Relaxed structures from a DFT study of interstitial B at the prismatic ⟨a⟩ edge dislocation in Co (P63/mmc)

They can include metastable forms and reference structures, such as a clean host or a free molecule. Learned potentials proposed many of the starting structures, and made any amorphous part.

The defect in the dipole's cell (BCo648, net moment 1071.2 μB), relaxed in RPBE with the first 414 atoms held:
649
Lattice="34.2018 0 0 1.196 26.1624 0 0 0 8.156" pbc="T T T"
Co 17.907 1.325 0.001
Co 15.282 1.448 0.001
Co 33.582 1.363 0.001
Co 2.027 1.491 0.001
Co 4.681 1.609 0.001
Co 12.645 1.569 0.001
Co 7.336 1.68 0.001
Co 10.004 1.654 0.001
Co 19.279 3.416 0.001
Co 32.184 3.433 0.001
Co 0.604 3.548 0.001
Co 16.681 3.523 0.001
Co 14.055 3.643 0.001
Co 3.256 3.677 0.001
Co 5.948 3.788 0.001
Co 8.689 3.794 0.001
Co 11.393 3.764 0.001
Co 20.625 5.539 0.001
Co 23.17 5.476 0.001
Co 25.712 5.454 0
Co 28.258 5.478 0
Co 30.814 5.542 0
Co 18.069 5.632 0.001
Co 33.387 5.639 0
Co 15.489 5.74 0.001
Co 1.791 5.756 0
Co 4.462 5.893 0
Co 12.86 5.859 0.001
Co 7.307 5.96 0.001
Co 10.089 5.976 0.001
Co 24.451 7.643 0
Co 26.961 7.641 0
Co 21.945 7.691 0.001
Co 29.471 7.686 0
Co 19.448 7.778 0.001
Co 31.973 7.774 0
Co 16.964 7.889 0.001
Co 34.456 7.896 0.001
Co 14.511 8.026 0.001
Co 2.693 8.055 0.001
Co 12.108 8.194 0.001
Co 5.075 8.252 0.001
Co 7.418 8.374 0.002
Co 9.756 8.363 0.001
Co 25.699 9.824 0
Co 28.177 9.848 0
Co 20.755 9.941 0.001
Co 23.222 9.857 0
Co 30.647 9.928 0
Co 33.101 10.05 0.001
Co 18.301 10.056 0.001
Co 1.332 10.203 0.001
Co 15.864 10.191 0.001
Co 13.442 10.341 0.001
Co 3.75 10.373 0.001
Co 6.172 10.517 0.001
Co 11.025 10.488 0.001
Co 8.597 10.565 0.001
Co 19.579 12.227 0.001
Co 17.148 12.363 0.001
Co 34.24 12.359 0.001
Co 2.466 12.515 0.001
Co 14.72 12.501 0.001
Co 4.905 12.645 0.001
Co 12.286 12.629 0.001
Co 7.365 12.718 0.001
Co 9.833 12.71 0.001
Co 18.404 14.535 0.001
Co 1.202 14.665 0.001
Co 15.973 14.668 0.001
Co 3.648 14.791 0.001
Co 13.531 14.785 0.001
Co 6.114 14.875 0.001
Co 8.594 14.902 0.001
Co 11.071 14.87 0.001
Co 17.246 16.829 0.001
Co 2.369 16.935 0.001
Co 14.794 16.94 0.001
Co 4.845 17.024 0.001
Co 12.322 17.026 0.001
Co 7.337 17.072 0.001
Co 9.833 17.072 0.001
Co 16.109 19.079 0.001
Co 3.535 19.158 0.001
Co 6.054 19.223 0.001
Co 8.577 19.248 0.001
Co 11.097 19.229 0.001
Co 13.61 19.169 0.001
Co 4.732 21.344 0.001
Co 14.95 21.284 0.001
Co 7.291 21.399 0.001
Co 9.845 21.406 0.001
Co 12.396 21.365 0.001
Co 3.377 23.429 0.001
Co 16.319 23.366 0.001
Co 5.975 23.517 0.001
Co 11.141 23.542 0.001
Co 13.726 23.47 0.001
Co 8.561 23.56 0.001
Co 17.711 25.425 0.001
Co 1.986 25.481 0.001
Co 15.089 25.548 0.001
Co 4.62 25.599 0.001
Co 12.473 25.646 0.001
Co 7.243 25.683 0.001
Co 9.857 25.705 0.001
Co 16.566 0.744 2.04
Co 0.731 0.806 2.04
Co 3.376 0.924 2.04
Co 13.939 0.867 2.04
Co 6.025 1.021 2.04
Co 8.662 1.047 2.04
Co 11.309 0.97 2.04
Co 17.96 2.802 2.04
Co 33.513 2.845 2.04
Co 15.352 2.922 2.04
Co 1.942 2.969 2.04
Co 12.724 3.042 2.04
Co 4.597 3.087 2.04
Co 10.064 3.137 2.04
Co 7.308 3.195 2.04
Co 21.884 4.802 2.04
Co 24.435 4.759 2.039
Co 26.988 4.764 2.04
Co 29.547 4.817 2.04
Co 19.329 4.884 2.04
Co 32.116 4.905 2.04
Co 0.498 5.011 2.04
Co 16.766 4.986 2.04
Co 3.113 5.12 2.04
Co 14.178 5.092 2.04
Co 5.794 5.2 2.04
Co 8.76 5.176 2.04
Co 11.54 5.184 2.04
Co 23.183 6.936 2.039
Co 25.704 6.915 2.039
Co 28.227 6.94 2.039
Co 20.671 6.998 2.04
Co 30.746 7.003 2.039
Co 18.172 7.089 2.04
Co 33.251 7.098 2.04
Co 1.523 7.213 2.04
Co 15.695 7.195 2.04
Co 3.937 7.349 2.04
Co 13.263 7.314 2.04
Co 10.896 7.438 2.04
Co 6.281 7.463 2.041
Co 8.582 7.479 2.041
Co 21.96 9.141 2.04
Co 24.448 9.093 2.039
Co 26.944 9.091 2.039
Co 29.437 9.137 2.039
Co 19.489 9.227 2.04
Co 31.914 9.225 2.04
Co 17.037 9.339 2.04
Co 34.367 9.346 2.04
Co 2.593 9.495 2.04
Co 14.605 9.47 2.04
Co 12.192 9.616 2.04
Co 5.001 9.655 2.04
Co 9.791 9.741 2.04
Co 7.399 9.761 2.041
Co 20.752 11.383 2.04
Co 18.31 11.501 2.04
Co 33.081 11.494 2.04
Co 1.31 11.644 2.04
Co 15.879 11.634 2.04
Co 3.734 11.798 2.04
Co 13.454 11.774 2.04
Co 6.161 11.919 2.04
Co 11.028 11.897 2.04
Co 8.596 11.958 2.04
Co 17.136 13.806 2.04
Co 14.705 13.942 2.04
Co 2.472 13.952 2.04
Co 4.911 14.076 2.04
Co 7.362 14.142 2.04
Co 9.819 14.136 2.04
Co 12.267 14.062 2.04
Co 15.982 16.112 2.04
Co 3.635 16.233 2.04
Co 13.528 16.227 2.04
Co 6.105 16.314 2.04
Co 8.584 16.34 2.04
Co 11.061 16.309 2.04
Co 14.834 18.39 2.04
Co 4.811 18.475 2.04
Co 7.321 18.523 2.04
Co 9.83 18.522 2.04
Co 12.336 18.475 2.04
Co 16.21 20.536 2.04
Co 3.465 20.619 2.04
Co 13.654 20.628 2.04
Co 6.022 20.685 2.04
Co 8.568 20.71 2.04
Co 11.11 20.689 2.04
Co 4.695 22.818 2.04
Co 12.416 22.836 2.04
Co 14.999 22.752 2.04
Co 7.276 22.873 2.04
Co 9.846 22.879 2.04
Co 16.37 24.843 2.04
Co 3.33 24.912 2.04
Co 5.953 25.005 2.04
Co 8.555 25.049 2.04
Co 11.148 25.03 2.04
Co 13.756 24.95 2.04
Co 17.907 1.325 4.079
Co 15.282 1.448 4.079
Co 33.582 1.363 4.079
Co 2.027 1.491 4.079
Co 4.681 1.609 4.079
Co 12.645 1.569 4.079
Co 7.336 1.68 4.079
Co 10.004 1.654 4.079
Co 19.279 3.416 4.079
Co 32.184 3.433 4.079
Co 0.604 3.548 4.078
Co 16.681 3.523 4.079
Co 14.055 3.643 4.079
Co 3.256 3.677 4.079
Co 5.948 3.788 4.079
Co 8.689 3.794 4.079
Co 11.393 3.764 4.079
Co 20.625 5.539 4.079
Co 23.17 5.476 4.079
Co 25.712 5.454 4.078
Co 28.258 5.478 4.078
Co 30.814 5.542 4.078
Co 18.069 5.632 4.079
Co 33.387 5.639 4.078
Co 15.489 5.74 4.079
Co 1.791 5.756 4.078
Co 4.462 5.893 4.078
Co 12.86 5.859 4.079
Co 7.307 5.96 4.079
Co 10.089 5.976 4.079
Co 24.451 7.643 4.078
Co 26.961 7.641 4.078
Co 21.945 7.691 4.079
Co 29.471 7.686 4.078
Co 19.448 7.778 4.079
Co 31.973 7.774 4.078
Co 16.964 7.889 4.079
Co 34.456 7.897 4.079
Co 14.511 8.026 4.079
Co 2.693 8.055 4.079
Co 12.108 8.194 4.079
Co 5.075 8.252 4.079
Co 7.418 8.374 4.08
Co 9.756 8.363 4.079
Co 25.699 9.824 4.078
Co 28.177 9.848 4.078
Co 20.755 9.941 4.079
Co 23.222 9.857 4.078
Co 30.647 9.928 4.078
Co 33.101 10.05 4.079
Co 18.301 10.056 4.079
Co 1.332 10.203 4.079
Co 15.864 10.191 4.079
Co 13.442 10.341 4.079
Co 3.75 10.373 4.079
Co 6.172 10.517 4.079
Co 11.025 10.488 4.079
Co 8.597 10.565 4.079
Co 19.579 12.227 4.079
Co 17.148 12.363 4.079
Co 34.24 12.359 4.079
Co 2.466 12.515 4.079
Co 14.72 12.501 4.079
Co 4.905 12.645 4.079
Co 12.286 12.629 4.079
Co 7.365 12.718 4.079
Co 9.833 12.71 4.079
Co 18.404 14.535 4.079
Co 1.202 14.665 4.079
Co 15.973 14.668 4.079
Co 3.648 14.791 4.079
Co 13.531 14.785 4.079
Co 6.114 14.875 4.079
Co 8.594 14.902 4.079
Co 11.071 14.87 4.079
Co 17.246 16.829 4.079
Co 2.369 16.935 4.079
Co 14.794 16.94 4.079
Co 4.845 17.024 4.079
Co 12.322 17.026 4.079
Co 7.337 17.072 4.079
Co 9.833 17.072 4.079
Co 16.109 19.079 4.079
Co 3.535 19.158 4.079
Co 6.054 19.223 4.079
Co 8.577 19.248 4.079
Co 11.097 19.229 4.079
Co 13.61 19.169 4.079
Co 4.732 21.344 4.079
Co 14.95 21.284 4.079
Co 7.291 21.399 4.079
Co 9.845 21.406 4.079
Co 12.396 21.365 4.079
Co 3.377 23.429 4.079
Co 16.319 23.366 4.079
Co 5.975 23.517 4.079
Co 11.141 23.542 4.079
Co 13.726 23.47 4.079
Co 8.561 23.56 4.079
Co 17.711 25.425 4.079
Co 1.986 25.481 4.079
Co 15.089 25.548 4.079
Co 4.62 25.599 4.079
Co 12.473 25.646 4.079
Co 7.243 25.683 4.079
Co 9.857 25.705 4.079
Co 16.566 0.744 6.118
Co 0.731 0.806 6.118
Co 3.376 0.924 6.118
Co 13.939 0.867 6.118
Co 6.025 1.021 6.118
Co 8.662 1.047 6.118
Co 11.309 0.97 6.118
Co 17.96 2.802 6.118
Co 33.513 2.845 6.118
Co 15.352 2.922 6.118
Co 1.942 2.969 6.118
Co 12.724 3.042 6.118
Co 4.597 3.087 6.118
Co 10.064 3.137 6.118
Co 7.308 3.195 6.118
Co 21.884 4.802 6.118
Co 24.435 4.759 6.117
Co 26.988 4.764 6.118
Co 29.547 4.817 6.118
Co 19.329 4.884 6.118
Co 32.116 4.905 6.118
Co 0.498 5.011 6.118
Co 16.766 4.986 6.118
Co 3.113 5.12 6.118
Co 14.178 5.092 6.118
Co 5.794 5.2 6.118
Co 8.76 5.176 6.118
Co 11.54 5.184 6.118
Co 23.183 6.936 6.117
Co 25.704 6.915 6.117
Co 28.227 6.94 6.117
Co 20.671 6.998 6.118
Co 30.746 7.003 6.117
Co 18.172 7.089 6.118
Co 33.251 7.098 6.118
Co 1.523 7.213 6.118
Co 15.695 7.195 6.118
Co 3.937 7.349 6.118
Co 13.263 7.314 6.118
Co 10.896 7.438 6.118
Co 6.281 7.463 6.119
Co 8.582 7.479 6.119
Co 21.96 9.141 6.118
Co 24.448 9.093 6.117
Co 26.944 9.091 6.117
Co 29.437 9.137 6.117
Co 19.489 9.227 6.118
Co 31.914 9.225 6.118
Co 17.037 9.339 6.118
Co 34.367 9.346 6.118
Co 2.593 9.495 6.118
Co 14.605 9.47 6.118
Co 12.192 9.616 6.118
Co 5.001 9.655 6.118
Co 9.791 9.741 6.118
Co 7.399 9.761 6.119
Co 20.752 11.383 6.118
Co 18.31 11.501 6.118
Co 33.081 11.494 6.118
Co 1.31 11.644 6.118
Co 15.879 11.634 6.118
Co 3.734 11.798 6.118
Co 13.454 11.774 6.118
Co 6.161 11.919 6.118
Co 11.028 11.897 6.118
Co 8.596 11.958 6.118
Co 17.136 13.806 6.118
Co 14.705 13.942 6.118
Co 2.472 13.952 6.118
Co 4.911 14.076 6.118
Co 7.362 14.142 6.118
Co 9.819 14.136 6.118
Co 12.267 14.062 6.118
Co 15.982 16.112 6.118
Co 3.635 16.233 6.118
Co 13.528 16.227 6.118
Co 6.105 16.314 6.118
Co 8.584 16.34 6.118
Co 11.061 16.309 6.118
Co 14.834 18.39 6.118
Co 4.811 18.475 6.118
Co 7.321 18.523 6.118
Co 9.83 18.522 6.118
Co 12.336 18.475 6.118
Co 16.21 20.536 6.118
Co 3.465 20.619 6.118
Co 13.654 20.628 6.118
Co 6.022 20.685 6.118
Co 8.568 20.71 6.118
Co 11.11 20.689 6.118
Co 4.695 22.818 6.118
Co 12.416 22.836 6.118
Co 14.999 22.752 6.118
Co 7.276 22.873 6.118
Co 9.846 22.879 6.118
Co 16.37 24.843 6.118
Co 3.33 24.912 6.118
Co 5.953 25.005 6.118
Co 8.555 25.049 6.118
Co 11.148 25.03 6.118
Co 13.756 24.95 6.118
Co 23.145 1.114 0.001
Co 25.72 1.08 0.001
Co 28.3 1.125 0.001
Co 20.518 1.229 0.001
Co 30.943 1.252 0.001
Co 21.874 3.325 0.001
Co 24.439 3.276 0
Co 26.996 3.28 0.001
Co 29.569 3.333 0.001
Co 24.464 12.036 0
Co 26.919 12.025 0
Co 22.017 12.11 0
Co 29.371 12.085 0
Co 31.81 12.204 0
Co 25.69 14.217 0
Co 28.124 14.247 0
Co 23.259 14.282 0
Co 20.831 14.397 0.001
Co 30.551 14.359 0
Co 32.975 14.508 0.001
Co 24.502 16.444 0
Co 26.896 16.409 -0.001
Co 29.292 16.504 0
Co 22.096 16.561 0.001
Co 19.68 16.696 0.001
Co 31.701 16.657 0
Co 34.124 16.807 0.001
Co 23.404 18.716 0.001
Co 25.738 18.686 -0.001
Co 28.033 18.703 -0.001
Co 30.379 18.788 0
Co 21.022 18.851 0.001
Co 32.785 18.94 0.001
Co 18.581 18.967 0.001
Co 1.045 19.06 0.001
Co 25.211 20.922 0.001
Co 28.655 20.925 0.001
Co 22.612 20.979 0.001
Co 31.244 21.033 0.001
Co 20.042 21.078 0.001
Co 17.496 21.184 0.001
Co 33.818 21.153 0.001
Co 2.175 21.261 0.001
Co 26.927 22.737 0.001
Co 24.108 23.049 0.001
Co 21.495 23.15 0.001
Co 29.742 23.075 0.001
Co 32.369 23.204 0.001
Co 18.902 23.258 0.001
Co 34.979 23.325 0.001
Co 25.631 25.045 0.001
Co 28.208 25.054 0.001
Co 22.938 25.213 0.001
Co 30.911 25.239 0.001
Co 20.317 25.319 0.001
Co 33.556 25.366 0.001
Co 24.427 0.413 2.04
Co 27.017 0.424 2.041
Co 21.799 0.528 2.039
Co 19.184 0.634 2.039
Co 29.655 0.563 2.039
Co 32.292 0.688 2.039
Co 23.148 2.609 2.039
Co 25.717 2.579 2.04
Co 28.29 2.625 2.04
Co 20.556 2.705 2.039
Co 30.895 2.735 2.04
Co 23.213 11.301 2.039
Co 25.688 11.266 2.039
Co 28.167 11.289 2.039
Co 30.633 11.369 2.039
Co 22.003 13.547 2.039
Co 24.454 13.467 2.04
Co 26.918 13.451 2.039
Co 29.377 13.517 2.04
Co 31.819 13.641 2.039
Co 19.567 13.669 2.04
Co 34.248 13.796 2.04
Co 25.698 15.618 2.04
Co 23.268 15.7 2.039
Co 28.119 15.652 2.04
Co 20.848 15.835 2.04
Co 30.544 15.783 2.039
Co 32.962 15.948 2.04
Co 18.421 15.976 2.04
Co 1.19 16.103 2.04
Co 24.554 17.83 2.048
Co 26.896 17.82 2.032
Co 29.241 17.904 2.045
Co 22.183 17.992 2.043
Co 19.769 18.14 2.039
Co 31.623 18.095 2.041
Co 17.312 18.272 2.039
Co 34.052 18.253 2.039
Co 2.321 18.381 2.04
Co 23.934 20.171 2.01
Co 29.947 20.242 2.021
Co 21.317 20.299 2.036
Co 26.946 20.311 2.014
Co 18.747 20.417 2.039
Co 32.552 20.389 2.037
Co 35.12 20.514 2.039
Co 25.42 22.343 2.033
Co 22.787 22.416 2.043
Co 28.44 22.368 2.032
Co 20.177 22.528 2.039
Co 31.084 22.483 2.042
Co 17.584 22.646 2.039
Co 33.7 22.612 2.04
Co 2.101 22.729 2.04
Co 24.231 24.518 2.033
Co 21.599 24.616 2.039
Co 29.618 24.55 2.035
Co 18.984 24.728 2.039
Co 32.268 24.679 2.039
Co 34.901 24.802 2.04
Co 26.92 24.38 2.053
Co 23.145 1.115 4.079
Co 25.72 1.077 4.079
Co 28.3 1.125 4.079
Co 20.515 1.234 4.079
Co 30.945 1.256 4.079
Co 21.874 3.326 4.079
Co 24.439 3.276 4.079
Co 26.996 3.279 4.079
Co 29.569 3.334 4.079
Co 24.464 12.037 4.078
Co 26.919 12.025 4.078
Co 22.017 12.111 4.079
Co 29.371 12.086 4.078
Co 31.81 12.204 4.079
Co 25.69 14.22 4.078
Co 28.124 14.248 4.078
Co 23.258 14.282 4.078
Co 20.832 14.398 4.079
Co 30.552 14.357 4.078
Co 32.975 14.509 4.079
Co 26.897 16.421 4.078
Co 24.499 16.452 4.078
Co 29.299 16.507 4.078
Co 22.095 16.566 4.079
Co 19.679 16.696 4.079
Co 31.704 16.658 4.079
Co 34.127 16.806 4.079
Co 23.396 18.748 4.079
Co 25.737 18.681 4.078
Co 28.048 18.688 4.078
Co 30.394 18.807 4.078
Co 21.01 18.851 4.079
Co 32.797 18.939 4.079
Co 18.577 18.966 4.079
Co 1.049 19.06 4.079
B 26.911 20.447 4.078
Co 25 20.926 4.08
Co 28.825 20.935 4.079
Co 22.539 20.99 4.079
Co 31.299 21.042 4.079
Co 20.023 21.079 4.079
Co 17.491 21.185 4.079
Co 33.832 21.155 4.079
Co 2.178 21.261 4.079
Co 26.919 22.638 4.079
Co 24.084 23.092 4.079
Co 29.762 23.108 4.079
Co 21.479 23.166 4.079
Co 32.382 23.217 4.079
Co 18.897 23.261 4.079
Co 34.982 23.327 4.079
Co 25.626 25.039 4.079
Co 28.212 25.045 4.079
Co 22.928 25.228 4.079
Co 20.312 25.326 4.079
Co 30.92 25.252 4.079
Co 33.56 25.372 4.079
Co 24.427 0.413 6.117
Co 27.017 0.425 6.117
Co 21.799 0.528 6.119
Co 19.184 0.634 6.119
Co 29.655 0.563 6.119
Co 32.292 0.688 6.119
Co 23.148 2.609 6.118
Co 25.717 2.579 6.117
Co 28.29 2.625 6.118
Co 20.556 2.705 6.118
Co 30.895 2.735 6.118
Co 23.213 11.301 6.117
Co 25.688 11.266 6.117
Co 28.167 11.289 6.117
Co 30.633 11.369 6.117
Co 22.003 13.547 6.117
Co 24.454 13.467 6.117
Co 26.918 13.451 6.117
Co 29.377 13.517 6.117
Co 31.819 13.641 6.118
Co 19.567 13.669 6.118
Co 34.248 13.796 6.118
Co 25.698 15.618 6.116
Co 23.268 15.7 6.118
Co 28.119 15.652 6.116
Co 20.848 15.834 6.117
Co 30.544 15.783 6.118
Co 32.962 15.948 6.118
Co 18.421 15.976 6.118
Co 1.19 16.103 6.118
Co 24.554 17.83 6.108
Co 26.896 17.82 6.123
Co 29.241 17.904 6.111
Co 22.183 17.993 6.114
Co 19.769 18.14 6.119
Co 31.623 18.095 6.116
Co 17.312 18.272 6.118
Co 34.052 18.253 6.119
Co 2.321 18.381 6.119
Co 23.933 20.171 6.148
Co 29.947 20.242 6.137
Co 21.317 20.299 6.122
Co 26.946 20.311 6.142
Co 18.747 20.417 6.119
Co 32.552 20.389 6.121
Co 35.12 20.514 6.119
Co 25.42 22.343 6.125
Co 22.787 22.416 6.115
Co 28.44 22.367 6.126
Co 20.177 22.528 6.118
Co 31.084 22.483 6.116
Co 17.584 22.646 6.118
Co 33.7 22.612 6.119
Co 2.101 22.729 6.119
Co 26.921 24.38 6.104
Co 24.231 24.517 6.125
Co 21.599 24.616 6.119
Co 29.618 24.55 6.123
Co 18.984 24.728 6.118
Co 32.268 24.679 6.119
Co 34.901 24.802 6.118
